Calculated properties

| Compound | Space group | Functional | Result |
|---|---|---|---|
| RuP<sub>4</sub> | C2/c, #15 | DFT (PBE) | bulk modulus K 146 GPa |
| Gd<sub>2</sub>O<sub>2</sub>(CN<sub>2</sub>) | P-3m1, #164 | r²SCAN+rVV10 | heat of formation -2.4 eV/atom |
| Fr<sub>5</sub>Pb<sub>2</sub>F<sub>9</sub> | I4/mmm, #139 | r2SCAN meta-GGA | average volume per atom 26 Å3/atom |
| LaCrSiN | P4/nmm, #129 | r2SCAN meta-GGA | highest magnetic moment on any atom 2.83 Bohr magnetons; μ<sub>0M</sub> 0.00 T; magnitude of the spin polarisation P at the Fermi energy 0.0 %; ferromagnetic stabilization energy relative to the lowest competing magnetic order -317.2 meV per magnetic atom |
| MnTiI<sub>2</sub>Cl<sub>2</sub> | C2/c, #15 | r²SCAN+U+rVV10 | heat of formation -1.3 eV/atom |
| V<sub>4</sub>Sb<sub>2</sub>H | I4/mmm, #139 | DFT (PBEsol) | density 7.46 g cm⁻³; density of states at the Fermi level 0.65 per eV per atom |
| Sr<sub>3</sub>Ga<sub>2</sub>As<sub>4</sub> | C2/c, #15 | r2SCAN meta-GGA | total magnetic moment per atom 0.0 μB per atom |
| NaRuIrO<sub>6</sub> | P312, #149 | HSE06 hybrid DFT | heat of formation -0.9 eV/atom |